- chromium diarsenide (CrAs2) (C2/m), +4.5% [001] uniaxial strain: rev-vdW-DF2 density of states within about 0.2 eV of the Fermi energy 0.447 states/eV per atom, strain energy 17.31 meV atom⁻¹, σ_uniaxial (tensile > 0) 8.013 GPa
- Cd4Al (Immm): DFT (PBEsol) (remark: doubtful) density of states within about 0.2 eV of the Fermi energy 0.321 states/eV per atom